formula, symmetry, system, method, remark, mean outward displacement of first-shell atoms from the defect site [Å], maximum host-atom displacement Δr_max [Å]
Ru3HfSc2, "P4/mmm, tetragonal", "neutral missing scandium atom, 24-atom cell", DFT (r2SCAN), -, -0.028, 0.077
Zr2SnSiTe2, P-4m2, "neutral Zr vacancy, 24-atom cell", DFT (r2SCAN), -, -0.013, 0.155
Ga3RuZr2, "P6_3/mmc, hexagonal", "neutral missing zirconium atom, 36-atom cell", DFT (r2SCAN), -, -0.016, 0.214
Ga2In4P3As3, "Pm, monoclinic", "neutral antisite indium on the gallium sublattice (next to 1 As and 3 P), 24-atom cell", DFT (r2SCAN), -, 0.122, 0.152
Al2CoFe4, "R-3m, rhombohedral", "neutral antisite iron on the cobalt sublattice, 28-atom cell", DFT-PBEsol, doubtful, 0.009, 0.012
InPd4Sr, "F-43m, cubic", "neutral antisite palladium on the strontium sublattice, 24-atom cell", DFT (r2SCAN), -, -0.146, 0.518
CuSr2F6, "Cmce, orthorhombic", "neutral missing strontium atom, 36-atom cell", DFT-PBEsol, -, 0.349, 0.633
Cr4MoHf, "F-43m, cubic", "neutral missing hafnium atom, 24-atom cell", DFT (r2SCAN), -, -0.063, 0.089
AlCuRh14, "P4/mmm, tetragonal", "neutral antisite copper on the rhodium sublattice (site 2 of 5), 32-atom cell", DFT (r2SCAN), -, -0.004, 0.017
SnSTe, "Imma, orthorhombic", "neutral missing tin atom (6-fold site), 36-atom cell", DFT (r2SCAN), -, -0.344, 0.762
Pb7Se2Te5, "P-1, triclinic", "neutral missing tellurium atom (site 1 of 3), 28-atom cell", DFT-PBEsol, -, -0.132, 0.269
BeNi2Si, P4/mmm, "neutral Be vacancy, 32-atom cell", DFT (r2SCAN), -, 0.006, 0.040
W2Mo3S5Se5, Cm, "neutral Se vacancy (site 5 of 5), 30-atom cell", r2SCAN+D3(BJ), -, -0.023, 0.145
BaSrAg2Sb2, P-3m1, "neutral Sb vacancy, 24-atom cell", DFT (r2SCAN), -, -0.086, 0.087
Pd3Ti2Te8Se2, "P3m1, trigonal", "neutral missing tellurium atom (site 8 of 8), 45-atom cell", r2SCAN+D3(BJ), -, 0.374, 0.406
W3TaS8, "Imm2, orthorhombic", "neutral missing tungsten atom (site 1 of 2), 24-atom cell", r2SCAN+D3(BJ), -, 0.026, 0.451